DFT results

third transition state in the aqueous oxidation of the Si-H bond of SiH2F-H by H2O2, 3 further explicit waters, etchant at 1 mol/L, multistep oxidation; at this point: Si-O forms, H-O forms, Si-H breaks and O-O breaks by B3LYP-D4/C-PCM => d(Si–H) for the bond to the leaving group 1.563 angstrom, imaginary frequency (absolute value) 628 cm⁻¹, r(Si–O, forming) 2.928 angstrom, angle between the forming bond and the leaving-group bond 93 °
Ti(HI)NI₂* dissociation into TiNI₂* and HI* on the N/Ti-terminated TiN(100) surface by harmonic transition-state theory on rev-vdW-DF2 (remark: this method missed its lab check on barriers; a bond is so stretched that an adsorbate may be little more than its pieces) => log10 of the forward rate constant in s⁻¹ at 200 °C 10.1, log10 of the forward rate constant in s⁻¹ at 300 °C 10.5, log10 of the forward rate constant in s⁻¹ at 400 °C 10.8